DFT-HSE06 run on interstitial H near the interface of Si0.75Ge0.25 strained to Si(001), 8.3 Å into the Si0.75Ge0.25 from interface 1, 2 Si neighbours at charge +1, 1 Si at charge -1 (remark: one site in one model; a metastable level; this method missed its lab check) finished: energy of the +1/0 transition level relative to the valence-band edge of Si0.75Ge0.25 = 0.71 eV, depth of the (+1/0) level below the Si0.75Ge0.25 conduction band minimum = 0.20 eV, thermodynamic charge-state transition energy (+1/0) from the top of the silicon valence band = 0.97 eV, thermodynamic transition level (+1/0), energy below the conduction band minimum of Si = 0.16 eV, energy of the 0/-1 transition level relative to the valence-band edge of Si0.75Ge0.25 = 0.22 eV, depth of the (0/-1) level below the Si0.75Ge0.25 conduction band minimum = 0.70 eV
DFT-HSE06 run on a Ge dangling bond (backed by two Si and one Ge) near the interface of SiO2 on relaxed Si0.75Ge0.25(001), 0.9 Å into the Si0.75Ge0.25 from interface 1 (remark: one site in one model; one charge is only metastable; this method failed its lab check on Si and SiC) finished: energy of the +1/0 transition level relative to the valence-band edge of Si0.75Ge0.25 = -0.27 eV, depth of the (+1/0) level below the Si0.75Ge0.25 conduction band minimum = 1.28 eV, defect level (+1/0) above EV of a-SiO2 = 3.89 eV, Ec − E(+1/0), amorphous SiO2 = 3.58 eV
DFT-r2SCAN run on near-interface hydrogen interstitial in HfO2/SiO2/strained Si0.75Ge0.25(001) (lattice-matched in plane to Si), 6.6 Å inside Si0.75Ge0.25 from interface 4, where its bottom (001) surface meets SiO2, bonds to 2 Si in charge state +1 and to 1 Si in charge state -1 (remark: one site in one model; the same calculation in HSE06 missed its lab check) finished: energy of the +1/-1 transition level relative to the valence-band edge of Si0.75Ge0.25 = 0.30 eV